Calculated properties

[G0W0+BSE] Cs2Rb2AuBr3 in Cmmm: binding energy of the lowest direct exciton = 1.651 eV, energy of the lowest bright exciton = 4.458 eV, refractive index at 589 nm with excitons = 1.783